Calculated properties

When interstitial N (N_i) diffusion in niobium trialuminide (space group No. 139) (direction of maximum diffusivity, lying in (001), in 1 bar NH3 + 1 bar H2, extrapolated from the dilute limit ignoring compound formation) is calculated with r2SCAN+rVV10 + harmonic transition-state theory on rescaled r2SCAN geometries and vibrations (remark: not checked against measurements), the base-10 logarithm of the permeability in atoms per meter per second at 100 °C is -9.9, the base-10 logarithm of the permeability in atoms per meter per second at 400 °C is 5.1 and the base-10 logarithm of the permeability in atoms per meter per second at 800 °C is 12.3. When an ordered monolayer of the carboxylic acid C3H6O2 (R-COOH → RCOO* + ½ H2, R = ethyl) on clean nickel (111) surface (coverage 3.85 molecules nm⁻², 1 per surface cell) is calculated with BEEF-vdW on rev-vdW-DF2 geometries (remark: not checked against measurements; uncertain by about 0.2 μB), the adsorbate-induced shift in the spin moment of the FM slab is 0.1 μB per molecule. When an O atom (bonded to C, and to Hf of the surface) of intact adsorbed HCOOH on fluorinated monoclinic HfO2(001) with 7.6 × 10¹⁴ bridging F atoms/cm² (coverage 0.95 × 10¹⁴ cm⁻²) is calculated with PBEsol ΔSCF on r2SCAN+rVV10 geometries (remark: its lab check passed, but had no case like this; one of several forms of this termination; the surface is metastable, as it has a lower form), the EB(O 1s) (adsorbate-free surface E_vac = 0, calibrated to one experimental line) is 538.68 eV and the XPS chemical shift of O 1s from the substrate component is 2.16 eV. When initially clean amorphous Al2O3 with 5.4 O atoms per nm² each replaced by 2 F (in-plane supercell area: 1.11 nm2) is calculated with r2SCAN+rVV10 (remark: a rebuilt layer, which a real surface needn't reach; one patch of a glass that a learned potential made; the slab may be too thin), the mean Bader charge of added F bonded to 2 Al is -0.91 e and the mean bonded F-Al interatomic distance, added F attached to 2 Al is 1.814 Å. When gaseous MnO2F (name: fluorodioxomanganese) is calculated with G0W0@ωB97X-D3(BJ)//ωB97X-D3(BJ) (remark: not checked against measurements; a ground state's spin is unsure), the BE of occupied level 13 (levels counted from the highest, degeneracies grouped) is 16.3 eV, the BE of occupied level 14 (levels counted from the highest, degeneracies grouped) is 16.5 eV, the BE of occupied level 15 (levels counted from the highest, degeneracies grouped) is 16.9 eV, the BE of occupied level 16 (levels counted from the highest, degeneracies grouped) is 29.7 eV, the BE of occupied level 17 (levels counted from the highest, degeneracies grouped) is 30.4 eV and the BE of occupied level 18 (levels counted from the highest, degeneracies grouped) is 36.2 eV. We ran HSE06 hybrid DFT on Al_Si-B_Si in hafnon (hafnium orthosilicate) (most favourable atomic arrangement for each defect charge) (remark: the supercell may bias an open shell's anisotropy; not checked against measurements) and found that its ∂E^f/∂ε_biax, (001) plane, tensile ε > 0, q = -1, EF = VBM is 15 meV/%, its strain sensitivity of the defect formation energy under [100] uniaxial tensile stress, signed minimum over orientations (q = -1, Fermi level at VBM) is -24 meV/% and its formation energy change per unit tensile strain under [100] uniaxial stress, highest value over orientations, q = -1, EF at the valence band maximum is 38 meV/%. We ran r2SCAN+rVV10 on polar orthorhombic (Pca21) Hf0.5Zr0.5O2 with Ba on 3.12% of the cation sites and compensating vacancies on 1.56% of the O sites ((001) film, +3% biaxial strain, one Zr16Hf15BaO63 SQS, lowest-barrier unconstrained switching path found, 32 f.u.) and found that its transition-state volume per cation is 35.23 Å3 and its theoretical band gap (at the transition state) is 4.13 eV. We ran RPBE on r2SCAN geometries on Sc migration by the vacancy mechanism in RuTi (space group Pm-3m) (on Ti's site, paired with a vacancy of Ti) (remark: the same calculation in r2SCAN missed its lab check; an upper bound) and found that its Q at fixed vacancy concentration is 2.47 eV. We ran harmonic transition-state theory on r2SCAN+rVV10//rev-vdW-DF2 on the reaction Al(CH3)2Cl* → Al(CH3)2* + Cl* on Al-terminated Al3Ti(110) precovered with 10.0 Cl per nm² (1.4 nm² cell) (remark: the same calculation in rev-vdW-DF2 missed its lab check on clean surfaces' barriers; the surface itself rearranges; the layer rearranges into a lower form than its reference; an adsorbed state may be short-lived; counts from the reactant's rearranged layer; may include a further rebuilding of the surface; may be too fast, as any rise to the separated fragments isn't counted; the reactant is unbound in this method, so this means little) and found that its log10(k1/s⁻¹), forward step, T = 200 °C is 11.4, its log10(k1/s⁻¹), forward step, T = 300 °C is 11.6 and its log10(k1/s⁻¹), forward step, T = 400 °C is 11.8. When the reaction SiHCl3(g) → SiHCl2* + Cl* (dissociative adsorption) at two top atoms that face each other across a trough (bare Si and bare Si) on Si(110) surface with its remaining dangling bonds terminated by H (1.25 nm² simulation cell) is calculated with r2SCAN+rVV10, the zero-point vibrational contribution to the activation energy out of the adsorbed precursor state is -0.01 eV, the difference in zero-point energy between the transition state and the separated reactants is -0.01 eV, the ΔE_ZPE of adsorption, prior to reaction is 0.00 eV and the zero-point energy correction to the reaction energy from the separated reactants to the product is 0.03 eV. We ran LAK on r2SCAN geometries on an O atom (bonded to 3 Ga; 2.83 Å from the defect) at an O vacancy holding one H (charge -1; as H on metal; the missing O was bonded to 2 Ga and 1 Zn; nearest metals Ga at 1.5 Å, Ga at 1.7 Å, Zn at 2.3 Å, Ga at 3.2 Å and Ga at 3.3 Å) in amorphous In-Ga-Zn oxide (In:Ga:Zn = 1:3:2) (remark: such values missed their lab check; a learned potential made the glass; metals trap two of the electrons, and in HSE06 such forms are almost never as stable as charge +1) and found that its nuclear quadrupole coupling constant C_Q of ¹⁷O is 5.24 MHz. When one impact of a neutral 35 eV Ar atom on clean MgO(100) surface (incident along the normal, aimed at a point 0.1 Å from the middle of the widest gap between the top atoms, on a line that passes 1.40 Å from O at the top and 1.45 Å from Mg at the top, slab at 0 K, at the moment of the greatest force on the projectile) is calculated with PBEsol on r2SCAN geometries (remark: not checked against measurements; one trajectory, not a mean), the E_pot − E_pot(slab at rest, projectile at ∞) is 14.11 eV. We ran rev-vdW-DF2 on MoO2F2* → MoO2F* + F* on Mo(110) already carrying 3.6 × 10¹⁴ C2H5/cm² (periodic surface cell of 1.12 square nanometres) and found that its Mo–F distance in the transition state, breaking bond is 2.52 Å, its abs(ν_imag) at the TS, rigid slab is 158 cm⁻¹, its transition-state net Bader charge of the adsorbate is -2.25 e and its ΔZPE‡ (forward) is -0.03 eV. When a lone W adatom on a double pseudomorphic Ag layer supported on W(110) is calculated with r2SCAN+rVV10 (remark: a lower site may have been missed; the adatom is metastable, as it's lower once it enters or rearranges the surface; the added element's arrangement is assumed), the exchange-reaction energy with a surface atom is -1.292 eV. When the transfer of one hydrogen atom from HCOOH* to the surface, leaving COOH*, on Ir(111) initially covered with 1.9 EtCp groups/nm² (periodic surface cell of 1.61 square nanometres) is calculated with harmonic transition-state theory on rev-vdW-DF2 (remark: this method missed its lab check on clean surfaces' barriers; any barrier to entering the layer is left out), the base-10 logarithm of the reaction probability per incident gas molecule at 300 °C, if not blocked by the layer is -3.7. We ran r2SCAN meta-GGA on the 10 non-hydroxyl O atoms (those within 4 Å of the defect) at interstitial H (charge -1; as a hydroxyl; nearest metals Zn at 2.5 Å, In at 2.5 Å, Zn at 2.5 Å, In at 2.6 Å and Zn at 2.6 Å) in amorphous InGaZnO4 (cooled at 3 K/ps) (remark: not checked against measurements; a learned potential made the glass; it may ionize in a larger cell; metals trap two of the electrons, and in HSE06 such forms are almost never as stable as charge +1; includes a lasting rearrangement of the glass; without the cell's charged background, about 0.2 eV higher per unit of positive charge) and found that its mean initial-state chemical shift in O 1s binding energy with respect to the same sites in the defect-free host is -0.27 eV. When AlClI2 on Al-terminated NiAl(100) is calculated with r2SCAN+rVV10//rev-vdW-DF2 (remark: the same calculation in rev-vdW-DF2 missed its lab check; some starts fell apart, so it may be short-lived), the chemisorption or physisorption energy (negative if bound) is -3.20 eV and the formation energy taking Al(s), HCl(g), HI(g) and H2(g) as the reference states is -6.12 eV. When near-interface As_Ga in the Al2O3/As-terminated In0.5Ga0.5As(001) system (2.3 Å deep in In0.5Ga0.5As, interface 1, top As-terminated In0.5Ga0.5As(001)/Al2O3 interface) is calculated with TASK (remark: one site in one model; shallow levels aren't counted), the q(EF = E_VBM), In0.5Ga0.5As is 1 e and the stable charge state at the CBM of In0.5Ga0.5As is 0.00 e. We ran r2SCAN meta-GGA on an O atom (bonded to 2 Ga and 1 Zn; 2.42 Å from the defect) at interstitial H (charge -1; as H on metal; nearest metals Zn at 1.6 Å, Ga at 2.1 Å, Ga at 2.4 Å, Zn at 3.0 Å and Zn at 3.1 Å) in a-GaZnO (Ga:Zn = 1:1) (remark: not checked against measurements; a learned potential made the glass; usually not the lowest form at this charge; without the cell's charged background, about 0.2 eV higher per unit of positive charge; with the core hole its sign may differ) and found that its initial-state O 1s core-level binding energy shift relative to the O average in the defect-free film is -0.23 eV and its defect-induced initial-state shift in the O 1s binding energy of the same atom is -0.40 eV. When a Si dangling bond (backed by three O) near the interface of SiO2 on Si(001) (model 3) (3.6 Å into the amorphous SiO2 from interface 2, total charge 0, reaction: Si• + H2S → Si-SH + H) is calculated with r2SCAN meta-GGA (remark: one path at one site in one model; only H's modes are counted, with one too many at the saddle; not checked against measurements), the vibrational zero-point term in the forward activation barrier for ¹H is -0.147 eV, the forward-barrier shift from zero-point motion with deuterium is -0.104 eV, the ΔZPE of the reverse barrier with hydrogen is 0.032 eV, the zero-point energy correction to the reverse barrier for deuterium is 0.023 eV, the zero-point energy contribution to ΔE of reaction, with hydrogen is -0.179 eV and the ZPE(final state) − ZPE(initial state), D isotope is -0.127 eV. When the aqueous-phase Ge–Ge cleavage reaction of GeH2(GeH3)-GeH3 (a cluster model for Ge) with F⁻ (reactants plus 2 explicit H2O, etchant conc. 1 M, direct non-adduct route) is calculated with ωB97M-V/SMD//B3LYP-D4 (remark: this method missed its lab check; no saddle was found, so a constrained structure stands in for it; in ωB97M-V/SMD it lies below a neighboring minimum, so is no barrier from that side), the ΔG(TS1) vs. separated reactants (Ge-F forms, Ge-Ge breaks, 25 °C) is 119.3 kJ/mol. When HfS2:N (space group P-3m1) with N substituting 2.08% of S, [N_S] = 6.2×10²⁰ cm⁻³ (bulk layered host at its undoped r2SCAN+rVV10 lattice constants, regularly spaced neutral dopants, without spin-orbit effects) is calculated with r2SCAN on r2SCAN+rVV10 geometries (remark: not checked against measurements), the carrier group velocity at the Fermi surface divided by that of the pristine host band, corrected for the array's zone folding is 0.94, the Bloch character of the unfolded band at the Fermi energy is 93 %, the N character of the band at the Fermi surface is 0.5 % and the fraction of the band on the replaced host atom prior to doping, at the Fermi surface is 2.0 %. When the recoil ejection of O from the surface of pristine rutile TiO2(110) (single recoil event of 8.89 eV, outermost O knocked outward at 0° to the surface normal, 2 O-Ti bonds to the substrate, 1.15 nm² supercell at 0 K) is calculated with r2SCAN molecular dynamics, the spin moment inside the atomic spheres of the oxygen at 5.4 fs is 0.00 Bohr magnetons, the spin moment inside the atomic spheres of the oxygen at 12.06 fs is 0.64 Bohr magnetons, the spin moment inside the atomic spheres of the oxygen at 21.29 fs is 0.96 Bohr magnetons, the spin moment inside the atomic spheres of the oxygen at 31.62 fs is 1.22 Bohr magnetons and the spin moment inside the atomic spheres of the oxygen at 48.28 fs is 1.34 Bohr magnetons. When an O atom (bonded to 3 In and 1 Zn; 3.63 Å from the defect) at an O vacancy (charge 0; the missing O was bonded to 3 In and 1 Zn; nearest metals In at 1.7 Å, In at 2.2 Å, Zn at 2.3 Å, In at 2.7 Å and Zn at 3.4 Å) in a-InZnO (In:Zn = 2:1) is calculated with r2SCAN meta-GGA (remark: not checked against measurements; a learned potential made the glass; it may ionize in a larger cell; with the core hole its sign may differ), the initial-state O 1s core-level binding energy shift relative to the O average in the defect-free film is 0.14 eV and the defect-induced initial-state shift in the O 1s binding energy of the same atom is -0.20 eV.